With PBEsol, we obtain for a neutral Ru vacancy defect in Y₂Ru₃Co [R3̄m, #166] (24-atom supercell, elemental reference states) a defect formation energy of 1.8 eV. Calculations on a neutral N self-interstitial in Zr₆CN₅ [P2/m, #10] (24-atom supercell, elemental reference states) with r2SCAN (remark: doubtful: it includes the strain energy of another functional's geometry) yield a defect formation energy of 2.9 eV. With PBEsol, we obtain for a neutral Hf self-interstitial in fcc Hf (27-atom supercell, elemental reference states) (remark: doubtful) a defect formation energy of 4.4 eV. Calculations on a neutral N vacancy (next to 3 Mg and 1 Sn) in MgSnN2 [R3m] (28-atom cell, from the pure elements) with PBE (remark: doubtful: it includes the strain energy of another functional's geometry) yield a defect formation energy of 0.7 eV. Calculations on neutral O at an interstitial site in Mg₄Ta₂Se₉ [P3̄c1, #165] (30-atom supercell, elemental reference states) with SevenNet-l3i5+D3(BJ) (machine-learned potential) yield a defect formation energy of -2.0 eV. Calculations on neutral H at an interstitial site in FeSi-type RuSi (32-atom supercell, Si-rich conditions) with SevenNet-0 (machine-learned potential) yield a defect formation energy of 0.6 eV. Calculations on a neutral S self-interstitial in ordered ZnS₀.₂₅Se₀.₂₅Te₀.₅ [P4̄2m, #111] (32-atom supercell, elemental reference states) with PBEsol yield a defect formation energy of 0.9 eV. Calculations on a neutral Au vacancy in Au2Pb [Fd-3m] (24-atom cell, Pb-rich) with PET-OMat-S+D3(BJ) (machine-learned potential) yield a defect formation energy of 0.6 eV. Calculations on a neutral Co-on-Si antisite (6-fold site) in CoPt₃Ge₂Si₂ [Pm, #6] (32-atom supercell, elemental reference states) with SevenNet-l3i5 (machine-learned potential) yield a defect formation energy of 1.8 eV. With PBE, we obtain for a neutral Si-on-Ge antisite (site 3 of 6) in ordered Ge₀.₇₅Si₀.₂₅ [P3m1, #156] (32-atom supercell, Si-rich conditions) (remark: doubtful: it includes the strain energy of another functional's geometry) a defect formation energy of 0.0 eV. Calculations on a neutral O vacancy defect (site 6 of 6) in ordered Ga₁.₅Al₀.₅O₃ [Cm, #8] (30-atom supercell, elemental reference states) with PBE (remark: doubtful: it includes the strain energy of another functional's geometry) yield a defect formation energy of 4.6 eV. With r2SCAN+rVV10, we obtain for neutral H at an interstitial site in MnS [R3̄m, #166] (28-atom supercell, Mn-rich conditions) (remark: doubtful: it includes the strain energy of another functional's geometry) a defect formation energy of 2.0 eV. Calculations on a neutral Pt vacancy defect in moncheite (PtTe₂) (27-atom supercell, Pt-rich conditions) with MACE-MPA-0 (machine-learned potential) (remark: doubtful: it includes the strain energy of another functional's geometry) yield a defect formation energy of 1.5 eV. Calculations on a neutral Al vacancy defect (site 4 of 4) in ordered Ga₀.₅Al₀.₅P₀.₃₇₅As₀.₆₂₅ [Pm, #6] (32-atom supercell, elemental reference states) with MACE-MPA-0 (machine-learned potential) yield a defect formation energy of 3.8 eV. With MACE-MPA-0 (machine-learned potential), we obtain for a neutral O vacancy defect (site 2 of 4) in ordered Hf₀.₂₅Zr₀.₅Ti₀.₂₅O₂ [Cmm2, #35] (24-atom supercell, elemental reference states) a defect formation energy of 5.5 eV. With PW91, we obtain for a neutral Te vacancy defect (next to 3 Bi, 1 In and 2 Sb) in a sheet of Bi₂InSbTe₆ (20-atom supercell, elemental reference states) (remark: doubtful: it includes the strain energy of another functional's geometry) a defect formation energy of 1.4 eV. With PBEsol, we obtain for a neutral Cd vacancy (next to 1 Se and 3 Te) in Cd2SeTe [R3m] (32-atom cell, from the pure elements) (remark: doubtful: it includes the strain energy of another functional's geometry) a defect formation energy of 2.8 eV. Calculations on neutral H at an interstitial site in shandite-type Co₃In₂S₂ (28-atom supercell, elemental reference states) with r2SCAN yield a defect formation energy of 0.0 eV. Calculations on a neutral Cd interstitial in Cd3ZnS4 [P-43m] (32-atom cell, from the pure elements) with LDA (remark: doubtful: it includes the strain energy of another functional's geometry) yield a defect formation energy of 1.9 eV. With PBE, we obtain for a neutral Pd vacancy defect in ThCr2Si2-type BaPd₂As₂ (25-atom supercell, elemental reference states) a defect formation energy of 0.8 eV. With PBE, we obtain for a neutral Ga vacancy in HfAgGa2 [P4/mmm] (32-atom cell, from the pure elements) a defect formation energy of 1.7 eV. Calculations on a neutral S self-interstitial in ordered SnS₁.₅Se₀.₅ [P3m1, #156] (36-atom supercell, elemental reference states) with PBE+D3(BJ) yield a defect formation energy of 1.0 eV. With vdW-DF, we obtain for a neutral Sb vacancy defect (site 1 of 2) in Ga₃SbAs₂ [P3m1, #156] (48-atom supercell, elemental reference states) (remark: doubtful: it includes the strain energy of another functional's geometry) a defect formation energy of 0.6 eV. With MACE-MPA-0 (machine-learned potential), we obtain for a neutral Mo vacancy (site 1 of 2) in NbWMo2Se8 [Pmm2] (24-atom cell, from the pure elements) (remark: doubtful: it includes the strain energy of another functional's geometry) a defect formation energy of 3.8 eV.